Crystal	Space group	System	Method	Remark	Result	observed
Al<sub>2</sub>B<sub>2</sub>Cr	Imm2	-	GGA-PBE	doubtful: it includes the strain energy of another functional's geometry	heat of formation 0.10 eV atom⁻¹	-
LaY3N4	Cmmm	+2% biaxial strain in the (001) plane	r2SCAN0	-	computed minimum vertical band gap 2.040 eV	-
Al<sub>2</sub>BMnTa<sub>3</sub>	Fd-3m	-	GGA-PBE	-	heat of formation -0.45 eV atom⁻¹	-
O<sub>2</sub>Sn	I4<sub>1</sub>/amd	cell parameters taken from TiO<sub>2</sub>	WC	-	computed minimum vertical band gap 3.675 eV	unstrained O2Sn (rutile, P42/mnm): band gap 3.7 eV (0 K)
YReRh2Si2	Cmmm	-	PET-OMat-S (machine-learned potential)	-	arithmetic mean of the Voigt and Reuss shear moduli 93.54 GPa; VRH-averaged elastic modulus E 239.3 GPa; polycrystalline Poisson's ratio ν (Hill average) 0.279; longitudinal wave velocity of the polycrystalline aggregate 5.814 km s⁻¹; transverse elastic wave velocity in the polycrystal 3.218 km s⁻¹; Debye temperature from elastic constants 419.6 K	-
MnPS<sub>3</sub>	C2/m	-1.6% (001) biaxial strain	rev-vdW-DF2	-	net magnetization 0.00 Bohr magnetons per atom	-
F<sub>4</sub>HgRb<sub>2</sub>	I4/mmm	-	GGA-PBEsol	-	heat of formation -2.18 eV atom⁻¹	-
Sb2AsClI2	Pmc2_1	-	PBE+D3(BJ)	-	orientationally averaged effective hole mass (harmonic average) 0.793 m_e	-
Hf<sub>4</sub>PtZn	C2/m	-	r²SCAN	-	density of states within about 0.2 eV of the Fermi energy 0.584 states/eV per atom	-
MoAg6	Fm-3m	-	EAM (force field)	-	average volume per atom 19.0 A^3/atom	-
cubic BaO<sub>3</sub>Sn	Pm-3m	+2.4% (110) biaxial strain	GGA-PBE	-	lowest zone-centre optic mode frequency (negative when imaginary) 94.01 cm^-1	-
As<sub>2</sub>Ge<sub>2</sub>Te<sub>5</sub>	P-3m1	2 GPa	rev-vdW-DF2	-	change in cell volume -3.923 %	-